PbZn6S7 (R3m), on the lattice of CdZn6S7 by BEEF-vdW => orientationally averaged effective hole mass (harmonic average) 0.858 m_0
TiRuAl2 (F-43m), +2.25% biaxial strain in the (111) plane, other dimensions held by r2SCAN => orientationally averaged effective hole mass (harmonic average) 0.590 m_0, elastic strain energy 17.59 meV atom⁻¹, average in-plane stress (σ_xx + σ_yy)/2 (tensile > 0) 8.608 GPa
C₁₄N₂H₆SeS (P1) by mTASK (remark: doubtful) => orientationally averaged effective hole mass (harmonic average) 0.430 m_0
K₄Cu₂AsSb (Amm2) by rev-vdW-DF2 => orientationally averaged effective hole mass (harmonic average) 1.472 m_0
Ge₄S₃Te (C2/m) by r2SCAN (remark: doubtful: the gap is so narrow that the bands may be inverted) => orientationally averaged effective hole mass (harmonic average) 0.041 m_0
C₂₆H₁₆Te₂ (P2/c) by HLE16 => orientationally averaged effective hole mass (harmonic average) 3.299 m_0
YScO₄ (Cm), -1% biaxial strain in the (001) plane by r2SCAN => orientationally averaged effective hole mass (harmonic average) 2.100 m_0, elastic strain energy 2.234 meV atom⁻¹, average in-plane stress (σ_xx + σ_yy)/2 (tensile > 0) -2.808 GPa
red lead (Pbam), +0.5% biaxial strain in the (001) plane by PBEsol => orientationally averaged effective hole mass (harmonic average) 0.447 m_0, elastic strain energy 0.214 meV atom⁻¹, average in-plane stress (σ_xx + σ_yy)/2 (tensile > 0) 0.404 GPa
NaAgMnTe₂ (Cm), at 1 GPa by r2SCAN => orientationally averaged effective hole mass (harmonic average) 0.365 m_0, maximum atom-resolved spin moment 4.336 μB
C₆H₄N₂O₄ (P2₁/c) by r2SCAN+D4 (remark: doubtful) => orientationally averaged effective hole mass (harmonic average) 4.870 m_0
Pb3Ti2SnO9 (Cm) by PBEsol => orientationally averaged effective hole mass (harmonic average) 0.605 m_0
CsRbBa₂P₂ (P4̄m2) by MS-B86bl => orientationally averaged effective hole mass (harmonic average) 1.192 m_0
MgCd₂Cl₆ (C2/m), on the lattice of MgZn2Cl6 by r2SCAN+rVV10 (remark: doubtful) => orientationally averaged effective hole mass (harmonic average) 2.263 m_0
CuCAsS (R3m) by r2SCAN (remark: doubtful: the gap is so narrow that the bands may be inverted) => orientationally averaged effective hole mass (harmonic average) 0.514 m_0
AlSbSe (P21/m) by TM => orientationally averaged effective hole mass (harmonic average) 0.870 m_0
Pb₃SSeTe (P3m1) by r2SCAN (remark: doubtful) => orientationally averaged effective hole mass (harmonic average) 0.140 m_0